TaPtSe4 (P2/m) | PBE+D3(BJ) | electronic density of states near the Fermi level (within about 0.2 eV) 0.561 states/eV per atom